Task: estimate the r2SCAN+U+rVV10 result for Ni(OH)3 in R3c.
Answer: formation energy -1.02 eV per atom
As measured, Ni(OH)3 (phase not stated) has a formation enthalpy of -162.1 kcal/mol (298 K).

Q: What does DD-r2SCANH give for Li5NS in P4/mmm?
A: The calculated band gap is 3.31 eV.

Q: What does r2SCAN linear response, Monte Carlo give for Ac2Cu2O5 in Cmcm?
A: The Néel temperature by linear response is 315 K.

Task: estimate the r2SCAN+U+rVV10 result for WF3 in Fd-3m.
Answer: volume 21.2 Å³ per atom

Task: estimate the r2SCAN+U+rVV10 result for KMnWBr6 in Cm.
Answer: calculated least direct gap 3.56 eV

Task: estimate the r2SCAN+rVV10 result for RbTlNi3S4 in R3m.
Answer: density 4.93 g/cm³, energy above competing phases 11 meV/atom and cohesive energy 4.03 eV/atom

Q: What does r2SCAN give for AgTiMoS4 in Imma (no spin)?
A: The formation energy is -0.84 eV per atom.

Task: estimate the r2SCAN+rVV10 result for ZnPdCl6 in R3.
Answer: net magnetic moment 0.00 μB per atom

Q: What does r2SCAN+U give for PbMnO3 in Pnma?
A: The largest atomic moment is 2.56 μB, the magnetisation is 0.00 T and the lead of parallel spins over the best other order is -75 meV per magnetic atom.

Task: estimate the r2SCAN result for Cs2SF6 in Fm-3m.
Answer: formation energy -2.24 eV per atom

Task: estimate the r2SCAN result for MoCoB2 in Pnma.
Answer: volume 9.0 Å³ per atom

Q: What does r2SCAN+U give for FeB2O4 in P-1?
A: The net magnetic moment is 0.00 μB per atom.

Q: What does r2SCAN+rVV10 give for BaFe2O4·H2O in Cm?
A: The density is 4.60 g/cm³ and the cohesive energy is 4.94 eV/atom.

Q: What does HSE06 give for Lu2Hf5O13 in P1?
A: The calculated band gap is 6.22 eV.

Task: estimate the HSE06 result for Cu4SnP10 in R3m.
Answer: calculated band gap 1.04 eV

Task: estimate the r2SCAN result for VCr4GeB2 in I4/mcm.
Answer: formation energy -0.24 eV per atom